Relaxed structures from a DFT study of interstitial Li at the perfect basal screw dislocation in AlN (P63mc)

They can include metastable forms and reference structures, such as a clean host or a free molecule. Learned potentials proposed many of the starting structures, and made any amorphous part.

The defect in the dipole's cell (Al288LiN288, charge +2, net moment 1 μB), relaxed in r2SCAN:
577
Lattice="16.2484 -14.9327 1.5532 16.1962 14.9327 -1.5536 0 0 12.4276" pbc="T T T"
N 22.724 7.175 -0.657
Al 10.137 7.756 -0.597
Al 20.93 7.771 -0.482
N 20.935 9.667 -0.458
N 20.931 4.696 -0.382
Al 11.948 5.276 -0.389
N 11.93 7.17 -0.439
N 17.329 7.175 -0.371
Al 15.535 7.763 -0.362
N 15.535 9.657 -0.361
Al 11.938 10.235 -0.448
Al 17.328 10.252 -0.357
N 15.541 4.681 -0.284
Al 17.331 5.282 -0.297
N 17.324 12.148 -0.286
Al 15.533 12.735 -0.261
N 11.931 2.184 -0.163
Al 20.904 2.801 -0.236
N 17.322 2.188 -0.126
Al 15.533 2.786 -0.135
N 15.559 -0.304 0.118
Al 17.344 0.293 0.092
N 20.946 -0.316 0.179
Al 11.961 0.284 0.162
N 3.775 2.198 0.183
Al 29.061 2.789 0.181
N 17.342 -2.794 0.291
Al 15.551 -2.202 0.267
Al 22.707 0.314 0.275
N 25.4 2.18 0.322
N 11.957 -2.798 0.359
Al 20.953 -2.214 0.397
N 10.197 -0.307 0.355
Al 10.172 -2.2 0.509
Al 7.435 2.784 0.505
N 10.158 -5.267 0.626
Al 22.758 -4.689 0.633
N 22.742 -2.787 0.609
N 7.443 4.678 0.579
Al 25.445 5.276 0.603
N 26.387 -5.278 0.938
Al 6.53 -4.672 0.931
Al 9.226 5.268 0.949
N 9.217 7.166 0.939
Al 23.64 7.769 0.871
N 6.519 -2.771 0.963
Al 23.664 2.791 1.017
N 23.658 4.683 0.964
Al 26.402 -2.203 1.063
N 20.023 7.182 1.087
Al 12.841 7.759 1.122
N 12.84 9.651 1.112
Al 20.023 10.253 1.113
N 28.185 -2.804 1.203
Al 4.726 -2.201 1.173
N 26.422 -0.314 1.213
N 9.18 2.174 1.23
N 12.85 4.68 1.192
Al 20.021 5.29 1.173
N 14.633 7.17 1.192
Al 18.228 7.769 1.174
N 18.23 9.662 1.187
Al 14.635 10.245 1.193
Al 6.474 0.319 1.305
N 18.232 4.689 1.263
Al 14.643 5.276 1.254
N 14.632 12.14 1.276
Al 18.224 12.738 1.274
N 4.717 -0.303 1.375
N 31.778 -0.299 1.438
Al 28.184 0.285 1.4
N 14.63 2.188 1.436
N 19.998 2.191 1.362
Al 12.846 2.788 1.375
Al 18.215 2.793 1.404
Al 1.118 0.298 1.462
N 14.65 -12.741 1.671
Al 18.239 -12.14 1.698
N 12.873 -0.307 1.73
N 18.248 -0.307 1.672
Al 14.654 0.289 1.654
Al 20.023 0.303 1.679
N 28.147 2.186 1.72
N 18.255 -10.242 1.84
N 14.651 -2.795 1.834
Al 18.244 -2.206 1.832
Al 4.679 2.804 1.778
N 12.868 -10.249 1.916
Al 14.661 -9.657 1.852
Al 20.045 -9.65 1.926
N 14.651 -7.761 1.915
Al 18.249 -7.174 1.93
N 18.253 -5.277 1.92
Al 14.652 -4.691 1.916
N 20.037 -2.797 1.934
Al 12.863 -2.204 1.885
N 23.725 -0.307 1.948
Al 9.213 0.261 1.907
N 6.439 2.175 1.932
Al 26.376 2.796 1.886
N 20.046 -7.757 2.016
Al 12.858 -7.172 1.988
N 12.859 -5.277 2.001
Al 20.047 -4.697 1.993
N 9.233 -2.773 2.105
N 26.372 4.681 2.11
Al 6.506 5.266 2.122
N 9.237 -7.758 2.17
Al 23.672 -7.176 2.237
N 23.678 -5.271 2.211
Al 9.243 -4.679 2.195
Al 23.678 -2.203 2.173
N 22.725 7.174 2.448
N 7.451 -5.261 2.459
Al 25.473 -4.687 2.475
Al 7.447 -2.192 2.505
N 10.156 4.675 2.548
Al 22.724 5.277 2.528
Al 10.135 7.758 2.508
N 25.457 -2.784 2.571
Al 20.93 7.771 2.623
N 20.936 9.667 2.648
N 3.82 -2.784 2.726
N 7.499 -0.292 2.715
N 22.657 2.171 2.706
N 20.93 4.701 2.728
Al 11.947 5.277 2.718
N 11.929 7.172 2.668
N 17.329 7.176 2.736
Al 15.535 7.764 2.744
N 15.536 9.657 2.744
Al 11.937 10.236 2.658
Al 17.328 10.252 2.749
Al 29.091 -2.204 2.784
Al 25.447 0.266 2.77
Al 10.162 2.793 2.773
N 15.54 4.682 2.823
Al 17.33 5.283 2.809
N 17.325 12.148 2.819
Al 15.534 12.736 2.844
N 29.095 -0.307 2.938
N 11.931 2.184 2.943
Al 20.901 2.807 2.871
N 2.023 -0.296 2.99
Al 3.803 0.307 2.977
Al 30.875 0.292 3.009
N 17.32 2.189 2.983
Al 15.531 2.787 2.972
N 17.341 -12.736 3.228
Al 15.553 -12.145 3.241
N 15.558 -0.304 3.227
Al 17.34 0.294 3.198
N 20.942 -0.311 3.291
Al 11.961 0.284 3.268
Al 22.7 0.325 3.33
N 3.775 2.199 3.29
Al 29.06 2.79 3.287
N 15.56 -10.248 3.39
Al 17.351 -9.655 3.4
N 17.337 -2.794 3.388
Al 15.547 -2.202 3.37
N 25.398 2.18 3.428
N 20.958 -10.23 3.481
Al 11.966 -9.652 3.497
N 11.949 -7.755 3.549
N 17.347 -7.76 3.474
Al 15.552 -7.174 3.469
N 15.552 -5.278 3.469
Al 17.343 -4.692 3.46
N 11.958 -2.798 3.467
Al 20.949 -2.212 3.469
N 10.197 -0.307 3.462
Al 20.96 -7.181 3.582
N 20.966 -5.282 3.559
Al 11.956 -4.693 3.562
Al 10.173 -2.2 3.616
Al 7.435 2.785 3.613
Al 10.154 -7.167 3.708
N 10.158 -5.267 3.733
Al 22.756 -4.683 3.737
N 22.737 -2.778 3.721
N 7.442 4.68 3.687
Al 25.447 5.279 3.709
N 22.756 -7.766 3.766
N 26.384 -5.275 4.044
Al 6.53 -4.672 4.038
N 9.215 7.168 4.045
Al 23.64 7.768 3.977
N 6.519 -2.771 4.069
Al 23.668 2.804 4.113
N 23.659 4.69 4.069
Al 9.225 5.269 4.054
Al 26.399 -2.203 4.167
N 20.022 7.187 4.193
Al 12.842 7.759 4.227
N 12.844 9.651 4.216
Al 20.023 10.253 4.219
N 28.182 -2.803 4.31
Al 4.726 -2.2 4.28
N 26.425 -0.315 4.316
N 9.18 2.175 4.337
N 12.849 4.681 4.298
Al 20.018 5.299 4.278
N 14.634 7.171 4.298
Al 18.226 7.772 4.281
N 18.23 9.665 4.294
Al 14.638 10.245 4.298
Al 6.474 0.32 4.412
N 18.232 4.691 4.37
Al 14.643 5.277 4.361
N 14.636 12.141 4.38
Al 18.224 12.738 4.381
N 4.717 -0.302 4.482
N 31.777 -0.298 4.545
Al 28.186 0.285 4.505
N 14.629 2.188 4.544
N 19.997 2.19 4.475
Al 12.845 2.788 4.482
Al 18.212 2.796 4.511
Al 1.118 0.298 4.569
N 14.649 -12.74 4.778
Al 18.239 -12.138 4.805
N 12.872 -0.307 4.837
N 18.25 -0.307 4.785
Al 14.651 0.289 4.761
Al 20.022 0.303 4.789
N 28.144 2.187 4.827
N 18.256 -10.238 4.947
N 14.656 -2.794 4.943
Al 18.223 -2.206 4.928
Al 4.679 2.806 4.884
N 12.867 -10.248 5.024
Al 14.661 -9.657 4.959
Al 20.046 -9.644 5.034
N 14.652 -7.76 5.023
Al 18.244 -7.178 5.036
N 18.243 -5.282 5.024
Al 14.654 -4.691 5.023
N 20.007 -2.821 4.992
Al 12.865 -2.204 4.992
N 23.735 -0.29 5.034
Al 9.214 0.262 5.013
N 6.439 2.176 5.039
Al 26.373 2.798 4.993
N 20.047 -7.747 5.123
Al 12.858 -7.171 5.095
N 12.86 -5.277 5.108
Al 20.033 -4.724 5.079
N 9.234 -2.773 5.212
N 26.371 4.681 5.218
Al 6.504 5.27 5.228
N 9.238 -7.756 5.278
Al 23.671 -7.171 5.343
N 23.674 -5.261 5.321
Al 9.243 -4.679 5.302
Al 23.672 -2.186 5.283
N 7.451 -5.262 5.566
Al 25.473 -4.686 5.582
Al 7.447 -2.191 5.612
Al 22.726 5.28 5.636
N 22.726 7.176 5.555
Al 10.139 7.753 5.612
N 25.451 -2.779 5.684
N 10.157 4.677 5.654
Al 20.93 7.772 5.731
N 3.82 -2.784 5.833
N 7.499 -0.292 5.822
N 22.652 2.218 5.808
N 20.926 4.716 5.834
Al 11.948 5.276 5.825
N 11.932 7.17 5.774
N 17.329 7.178 5.843
N 20.936 9.668 5.755
Al 11.945 10.234 5.763
Al 29.098 -2.203 5.886
Al 25.462 0.269 5.869
Al 10.162 2.794 5.88
N 15.54 4.683 5.93
Al 17.329 5.286 5.915
Al 15.534 7.765 5.851
N 15.535 9.658 5.852
Al 17.328 10.253 5.856
N 17.325 12.148 5.926
N 29.092 -0.306 6.045
Al 20.889 2.835 5.975
Al 15.534 12.736 5.951
N 2.023 -0.296 6.096
Al 3.803 0.307 6.083
Al 30.874 0.292 6.117
N 11.931 2.184 6.05
N 17.318 2.192 6.09
Al 15.529 2.789 6.079
N 17.341 -12.735 6.335
Al 15.552 -12.145 6.348
N 15.555 -0.305 6.333
Al 17.331 0.297 6.304
Al 22.7 0.418 6.343
N 20.968 -0.341 6.432
Al 11.96 0.284 6.375
N 3.775 2.2 6.396
Al 29.06 2.789 6.394
N 15.56 -10.247 6.497
Al 17.351 -9.654 6.509
N 17.352 -2.79 6.504
Al 20.888 -2.315 6.509
Al 15.553 -2.203 6.481
N 25.39 2.176 6.538
N 20.958 -10.228 6.587
Al 11.965 -9.652 6.604
N 17.349 -7.758 6.584
Al 15.553 -7.172 6.577
N 15.556 -5.276 6.578
Al 17.348 -4.69 6.571
N 11.959 -2.797 6.574
N 10.197 -0.307 6.569
N 11.949 -7.755 6.656
Al 20.957 -7.168 6.692
N 20.96 -5.256 6.667
Al 11.956 -4.693 6.669
Al 10.173 -2.2 6.723
Al 7.434 2.787 6.719
Al 10.155 -7.166 6.816
N 10.158 -5.266 6.84
Al 22.758 -4.677 6.849
N 22.724 -2.75 6.849
N 7.442 4.683 6.792
Al 25.446 5.279 6.818
N 22.753 -7.759 6.871
N 26.394 -5.282 7.144
Al 6.53 -4.671 7.144
Al 23.64 7.77 7.084
N 6.519 -2.771 7.176
Al 23.667 2.806 7.249
N 23.658 4.692 7.181
Al 9.226 5.269 7.162
N 9.218 7.17 7.152
Al 26.424 -2.205 7.266
N 20.022 7.189 7.303
Al 12.842 7.758 7.336
N 12.843 9.65 7.325
Al 20.023 10.254 7.326
N 28.197 -2.805 7.411
Al 4.726 -2.2 7.387
N 26.412 -0.318 7.426
N 9.179 2.176 7.444
N 12.85 4.68 7.405
Al 20.019 5.302 7.39
N 14.635 7.171 7.406
Al 18.226 7.772 7.389
N 18.229 9.665 7.401
Al 14.637 10.245 7.407
Al 6.474 0.32 7.518
N 18.231 4.696 7.477
Al 14.643 5.277 7.468
N 14.636 12.14 7.489
Al 18.224 12.737 7.488
N 4.717 -0.302 7.588
Al 28.181 0.284 7.614
N 19.997 2.206 7.574
Al 12.845 2.788 7.589
Al 18.207 2.806 7.619
N 31.777 -0.299 7.652
Al 1.118 0.298 7.675
N 14.63 2.188 7.651
N 14.649 -12.74 7.884
Al 18.24 -12.138 7.912
N 12.872 -0.307 7.944
N 18.237 -0.301 7.887
Al 14.651 0.289 7.869
Al 19.978 0.346 7.895
N 28.144 2.185 7.933
Li 21.937 -1.064 7.995
Al 4.678 2.805 7.991
N 12.867 -10.248 8.13
N 18.257 -10.238 8.054
Al 14.661 -9.656 8.066
Al 20.046 -9.643 8.14
N 14.652 -7.759 8.13
Al 18.249 -7.17 8.144
N 18.256 -5.27 8.134
Al 14.655 -4.691 8.131
N 14.657 -2.794 8.05
Al 12.866 -2.204 8.099
Al 18.246 -2.201 8.052
Al 9.213 0.262 8.12
N 6.439 2.177 8.145
Al 26.375 2.794 8.102
N 20.049 -7.745 8.229
Al 12.859 -7.171 8.202
N 12.861 -5.276 8.215
Al 20.047 -4.696 8.213
N 20.058 -2.781 8.15
N 23.7 -0.348 8.234
N 9.234 -2.772 8.319
N 26.371 4.679 8.324
Al 6.505 5.269 8.335
N 9.238 -7.756 8.385
Al 23.673 -7.174 8.449
N 23.686 -5.26 8.422
Al 9.243 -4.678 8.409
Al 23.785 -2.28 8.427
N 7.451 -5.261 8.673
Al 25.499 -4.716 8.692
Al 7.447 -2.191 8.719
Al 22.725 5.284 8.745
N 22.725 7.178 8.663
Al 10.14 7.75 8.727
N 25.52 -2.816 8.791
N 10.157 4.676 8.761
Al 20.93 7.774 8.839
N 3.819 -2.784 8.94
N 7.498 -0.291 8.929
N 22.668 2.178 8.937
N 20.932 4.704 8.94
Al 11.949 5.275 8.932
N 11.933 7.168 8.882
N 20.935 9.669 8.863
Al 11.944 10.232 8.875
Al 29.097 -2.205 8.997
Al 25.448 0.26 8.987
Al 10.162 2.793 8.986
N 15.541 4.682 9.037
Al 17.33 5.286 9.026
N 17.329 7.177 8.951
Al 15.534 7.765 8.959
N 15.535 9.658 8.96
Al 17.328 10.253 8.964
N 17.325 12.148 9.034
Al 20.911 2.813 9.09
Al 15.533 12.735 9.059
N 2.023 -0.296 9.203
N 29.093 -0.308 9.151
Al 3.802 0.307 9.19
Al 30.874 0.291 9.223
N 11.931 2.184 9.157
N 17.32 2.191 9.196
Al 15.53 2.788 9.187
N 17.341 -12.736 9.441
N 15.556 -0.305 9.441
Al 17.333 0.296 9.42
Al 15.553 -12.145 9.454
N 20.975 -0.332 9.492
Al 11.96 0.284 9.483
N 3.775 2.199 9.502
Al 29.06 2.789 9.5
N 15.56 -10.247 9.604
Al 17.352 -9.653 9.614
N 17.352 -2.792 9.61
Al 15.554 -2.203 9.587
N 25.397 2.176 9.644
N 20.958 -10.228 9.693
Al 11.966 -9.652 9.711
N 17.35 -7.757 9.688
Al 15.554 -7.172 9.683
N 15.557 -5.276 9.685
Al 17.349 -4.691 9.681
N 11.959 -2.797 9.68
N 10.197 -0.307 9.675
Al 22.753 0.367 9.681
N 11.949 -7.755 9.763
Al 20.957 -7.174 9.802
N 20.963 -5.268 9.783
Al 11.956 -4.693 9.775
Al 20.929 -2.27 9.772
Al 10.173 -2.2 9.83
Al 7.434 2.785 9.825
Al 10.155 -7.165 9.922
N 10.158 -5.266 9.947
N 22.75 -2.791 9.928
N 7.442 4.68 9.899
Al 25.449 5.282 9.924
N 22.756 -7.761 9.977
Al 22.762 -4.698 9.96
Al 23.64 7.769 10.193
N 26.395 -5.288 10.264
Al 6.53 -4.671 10.252
N 6.519 -2.771 10.283
Al 23.674 2.818 10.349
N 23.661 4.699 10.287
Al 9.226 5.266 10.27
N 9.218 7.163 10.262
Al 26.422 -2.205 10.395
N 20.023 7.184 10.409
Al 12.842 7.758 10.444
N 12.843 9.649 10.435
Al 20.023 10.254 10.434
N 28.197 -2.807 10.526
Al 4.725 -2.2 10.494
N 26.422 -0.318 10.533
N 12.85 4.68 10.513
Al 20.021 5.294 10.495
N 14.635 7.17 10.513
Al 18.227 7.771 10.496
N 18.23 9.664 10.508
Al 14.637 10.245 10.515
Al 6.474 0.319 10.625
N 9.18 2.175 10.551
N 18.235 4.688 10.584
Al 14.643 5.276 10.576
N 14.636 12.14 10.598
Al 18.224 12.737 10.596
N 4.717 -0.302 10.696
Al 28.185 0.284 10.721
N 20.003 2.181 10.676
Al 12.846 2.788 10.696
Al 18.219 2.792 10.725
N 31.777 -0.299 10.759
Al 1.117 0.297 10.782
N 14.63 2.187 10.758
N 14.649 -12.741 10.99
Al 18.239 -12.139 11.018
N 18.255 -0.309 10.99
Al 14.652 0.288 10.977
Al 20.035 0.294 11
N 28.148 2.185 11.04
N 12.872 -0.307 11.051
Al 4.678 2.803 11.098
N 12.868 -10.249 11.237
N 18.256 -10.239 11.16
Al 14.661 -9.657 11.173
Al 20.046 -9.647 11.247
N 14.652 -7.76 11.236
N 18.25 -5.279 11.242
Al 14.655 -4.691 11.237
N 14.656 -2.794 11.156
Al 12.865 -2.204 11.206
Al 18.237 -2.207 11.163
Al 9.213 0.262 11.227
Al 26.378 2.794 11.208
N 20.048 -7.751 11.337
Al 12.859 -7.171 11.309
Al 18.247 -7.175 11.252
N 12.86 -5.277 11.321
Al 20.043 -4.712 11.329
N 20.025 -2.811 11.288
N 23.731 -0.306 11.302
N 6.439 2.175 11.252
N 9.233 -2.773 11.426
N 26.373 4.68 11.43
Al 6.505 5.264 11.443
N 9.239 -7.755 11.491
N 23.681 -5.276 11.532
Al 9.243 -4.678 11.516
Al 23.684 -2.203 11.505
Al 23.674 -7.18 11.56
N 7.451 -5.261 11.78
Al 25.477 -4.692 11.798
Al 7.447 -2.192 11.826
N 25.464 -2.789 11.891
N 10.157 4.674 11.869
Al 22.723 5.28 11.853
N 3.819 -2.784 12.047
N 7.499 -0.292 12.036
N 22.66 2.162 12.025
Al 29.096 -2.204 12.107
Al 25.452 0.268 12.097
Al 10.162 2.792 12.094
N 2.023 -0.296 12.31
N 29.094 -0.307 12.259
Al 3.802 0.306 12.298
Al 30.875 0.291 12.331
N 17.341 -12.737 12.548
Al 15.552 -12.146 12.561
N 15.56 -10.248 12.71
Al 17.351 -9.655 12.722
N 20.958 -10.232 12.8
Al 11.966 -9.652 12.817
N 17.348 -7.759 12.796
Al 15.553 -7.174 12.79
N 15.554 -5.278 12.792
Al 17.346 -4.692 12.787
N 11.949 -7.756 12.869
Al 20.959 -7.18 12.91
N 20.966 -5.281 12.89
Al 11.956 -4.693 12.882
Al 10.155 -7.166 13.03
N 22.756 -7.769 13.086
